DFT results

| compound | symmetry | method | remark | result |
|---|---|---|---|---|
| HfCrCN | Imma, #74 | PBEsol | doubtful: it relaxed to a cell whose proportions differ from the given one's by over 8% | density of states within about 0.4 eV of the Fermi level 0.507 states/eV per atom; spin polarisation near the Fermi level 39.71 %; largest spin moment on one atom 1.761 μB; energy relative to the I-4m2 order -13.46 meV/atom |
| RuYbSe3 | Pnma, #62 | PBEsol | doubtful: the cells may be in different spin or electronic states, so their differences needn't come from the stated change | density of states within about 0.4 eV of the Fermi level 2.071 states/eV per atom |
| Sn2NbZrTe8 | Pm, #6 | MS0 | doubtful: the average over energy may be far from the value at the Fermi level itself, and can even change the other way | density of states within about 0.4 eV of the Fermi level 0.430 states/eV per atom |
| Co9ZnGa2 | P4/mmm | LDA (VWN) | - | density of states within about 0.4 eV of the Fermi level 1.505 states/eV per atom; spin polarisation near the Fermi level -68.67 %; largest spin moment on one atom 1.533 μB |